DFT results

Pca2_1 HfO$_{2}$ (001) slab in vacuum (6 cation layers), polar c axis, +3% in-plane biaxial strain, 1 OH⁻ on the P+ face and 1 H⁺ on the P− face per 28 Å²
functional: r2SCAN+rVV10
remark: not checked against measurements; sensitive to the arrangement of H; the k-mesh can miss a band edge
electron affinity from the bulk CBM at the positive polar surface: 1.95 eV
electron affinity χ of the negatively poled surface, referenced to the bulk conduction band minimum: 1.42 eV

Pca2_1 Hf$_{0.5}$Zr$_{0.5}$O$_{2}$ (111) slab in vacuum (5 cation layers), c as the polar axis, Hf layers alternating with Zr layers, each surface carrying 3 adsorbed NH$_{3}$ per 45 Å²
functional: one-shot HSE06 on r2SCAN+rVV10 orbitals and geometries
remark: not checked against measurements; the lowest empty level may be a vacuum state; sensitive to the arrangement of H; the k-mesh can miss a band edge
electron affinity (positive polarization face): 0.66 eV
electron affinity (negative polarization face): 2.00 eV
computed bandgap (counting any surface states): 3.15 eV